Y atom dissolved interstitially in amorphous WSi2, relaxed from the largest voids, mean over sites | DFT (r2SCAN) (remark: a learned potential made the glass) | q_Bader(Y) at the lowest-barrier saddle point 1.58 e | Y Bader volume in the transition state for the lowest-barrier migration hop 14.3 Å3 | magnetic moment of Y at the easiest hop's saddle 0 μB | distance between Y and the closest neighboring atom at the saddle point of the lowest-barrier jump 2.66 Å
AlP [F-43m], cleavage on the (111) plane, cut between atomic planes 2.37 Å apart, with Al outermost on one side and P on the other | DFT (r2SCAN) | rigid decohesion energy at an opening of 0.15 Å 0.097 J/m^2 | rigid decohesion energy at an opening of 0.3 Å 0.326 J/m^2 | rigid decohesion energy at an opening of 0.45 Å 0.621 J/m^2 | rigid decohesion energy at an opening of 0.6 Å 0.944 J/m^2 | rigid decohesion energy at an opening of 0.64 Å 1.032 J/m^2 | rigid decohesion energy at an opening of 0.8 Å 1.380 J/m^2
C on Si's site with added F near the interface of SiO2 on the polar faces of 4H-SiC, 5.8 Å into the 4H-SiC from interface 1, the Si face, (0001), of 4H-SiC against SiO2 | HISS (remark: one site in one model; not checked against measurements) | defect passivation energy (products minus reactants) for a molecular F2 reservoir, with E_F midway between the VBM and CBM of 4H-SiC 0.96 eV | reaction energy of passivation by HF with 1/2 H2 released (negative if exothermic), E_F at mid-gap of 4H-SiC 4.00 eV
Si–Cl bond scission by OH⁻(aq) in the Si(SiH3)3–Cl cluster representing a halogen-etched Si surface, 6 further explicit waters, etchant at 1 mol/L, an alternative to the lowest path found, associative path | PBE0-D3(BJ)/SMD//B3LYP-D4 (remark: this method missed its lab check; rough, as a constrained structure stands in for a saddle) | Gibbs energy of activation at 25 °C taken as the largest increase from the reactants or any preceding minimum 33.9 kJ mol⁻¹
the transition state in the aqueous cleavage of the Si-H bond of SiH(CH3)2-H (a cluster model of hydrogen-rich SiC or SiCO) by water, 3 further explicit waters, in pure water, direct path with no adduct; at this point: Si-O forms, Si-H breaks and 4 H transfers | ωB97M-V/SMD//B3LYP-D4 | bond order (Wiberg) of the Si–H linkage to the departing fragment 0.54 | net atomic charge of the silicon centre from intrinsic atomic orbitals 1.15 e | intrinsic atomic orbital (IAO) charge of the departing hydrogen -0.35 e | Wiberg bond order of the Si–O bond being formed 0.45
chlorinated α-Al2O3(0001), with 5.1 terminal Cl and 5.1 bridging OH per nm², reaction O-H* + ZnEt2 → O-ZnEt* + C2H6 (first ligand exchange), 1.37 nm² cell | RPBE//r²SCAN+rVV10 (remark: r2SCAN+rVV10 missed its lab check on barriers; a lower path may exist) | forward reaction barrier from the adsorbed state 1.15 eV | ΔE_TS with reactants at infinite separation as reference 2.06 eV | reverse barrier from an intermediate 3.28 eV | overall reaction barrier, maximum energy rise from any state to a subsequent state, including product desorption 2.06 eV
interstitial O near the interfaces of the HfO2/SiO2/Si(110) structure, 1.1 Å into the amorphous SiO2 from interface 1, the upper (110) face of Si against SiO2, bonded to 2 Si at charge 0, bonded to 2 Si at charge -2 | DFT (r2SCAN) (remark: one site in one model; one charge is only metastable; its rebonding leaves an atom further out short of a bond; the defect moves or rebonds away from this site; the same calculation in HSE06 missed its lab check) | defect level (0/-1) above E_V of silicon 4.37 eV | defect level (0/-2) above E_V of silicon 2.33 eV
H/Ru(0001) (1 ML, fcc hollow), C atom (bonded to 2 H, N and C) of intact adsorbed (3-aminopropyl)triethoxysilane, coverage 0.63 per nm² | r²SCAN ΔSCF on r²SCAN+rVV10 geometries (remark: not checked against measurements; at best metastable, as a reacted form is lower) | core-level C 1s binding-energy shift (relative to C bonded to 2 H, N and C in gaseous APTES, after adding the adsorbate-free surface's work function) -0.40 eV | initial-state part of the C 1s shift (relative to C bonded to 2 H, N and C in gaseous APTES, after adding the adsorbate-free surface's work function) 1.50 eV | final-state (screening) part of the C 1s shift (relative to C bonded to 2 H, N and C in gaseous APTES, after adding the adsorbate-free surface's work function) -1.90 eV
aqueous cleavage of the Si-O bond of Si(OH)-O at a corner of the cube Si8O12, whose other corners bear H (a cluster model of SiO2) by HF2⁻, 3 further explicit waters, etchant at 1 mol/L, associative path | ωB97M-V/SMD//B3LYP-D4 (remark: this method missed its lab check) | Gibbs energy of activation at 25 °C taken as the largest increase from the reactants or any preceding minimum 51.9 kJ mol⁻¹ | log10 of the reaction rate per bond in 1/s from the Eyring equation at 25 °C with 1 M etchant 3.7 | log_10 of the second-order transition-state theory rate constant per bond in M⁻¹ s⁻¹ (25 °C, dilute limit) 3.7
HZO [Pc, #7], Ta_{Hf}-Sr_{Hf} pair, polar orthorhombic phase, Hf and Zr in alternate (001) planes, charge -2, spin 1/2, about C1 symmetry, nucleus: Zr with 7 O at 2.07 to 2.23 Å, 3.44 Å from the atom with the most spin | r²SCAN on HSE06 geometries (remark: hardly checked against measurements for such a metal; the isotropic part lacks core polarization; in a test radical the isotropic part was over 25% off the all-electron value) | ⁹¹Zr anisotropic hyperfine coupling constant b (A∥ = a + 2b) -0.84 MHz
bulk crystalline ZnF2 [P42/mnm], etch reaction ZnF2(s) + NMe3(g) → ZnF2(NMe3)(g) | rev-vdW-DF2//r²SCAN+rVV10 (remark: only r2SCAN+rVV10 has a lab check's verdict) | overall ΔE per removed atom 1.21 eV
gaseous InF3(NHMe2), name: (dimethylamine)trifluoroindium | binary-encounter-Bethe (BEB) theory on G0W0 levels//ωB97X-D3(BJ) (remark: not checked against measurements) | total electron-impact ionization cross section at 15 eV 0.616 Å² | total electron-impact ionization cross section at 20 eV 3.34 Å² | total electron-impact ionization cross section at 30 eV 8.08 Å² | total electron-impact ionization cross section at 50 eV 13.1 Å² | total electron-impact ionization cross section at 70 eV 14.9 Å² | total electron-impact ionization cross section at 100 eV 15.4 Å²
gaseous La(vinyl)3, name: trivinyllanthanum | ωB97M-V//ωB97X-D3(BJ) | change in cation energy upon geometry optimization from the neutral structure (cation rearranges) -3.93 eV | ΔE for anion relaxation from the neutral equilibrium structure -0.11 eV
OH-terminated α-cristobalite SiO2(101) with 4.9 single Si-OH groups per nm², band of the Hf-O stretch of OH bonded to Hf (mixed with the motion of the slab's own bonds; Hf-O stretch of O bonded to Hf and Si; 2 modes per cell) at the reacting site after the step O-HfI3* + H2O → O-HfI2(OH)* + HI (earlier: HfI4 binds at O-H and loses I as HI), 1.6 nm² cell | rev-vdW-DF2 (remark: the product may have lower forms) | average interatomic distance in the bonds that stretch 1.985 Å
copper [Fm-3m, #225], freestanding 1.07 nm thick membrane with (100) surface orientation, made, 6 atomic layers, with 7.8 N atoms/nm² adsorbed in an ordered layer on the top face | RPBE on rescaled r²SCAN geometries | electronic density of states D(E_F) per atom of the conducting material 0.300 states/(eV atom)
*HCOOH → *HCOO + *H on CH2CHCH2*-precovered Ir(211), 1.8 CH2CHCH2* nm⁻², 1.09 nm² cell | r²SCAN+rVV10//rev-vdW-DF2 (remark: the same calculation in rev-vdW-DF2 missed its lab check on clean surfaces' barriers; the barrier may be too low, as DFT didn't follow the whole path; any barrier to entering the layer is left out) | saddle-point energy with respect to the gaseous reactant -1.00 eV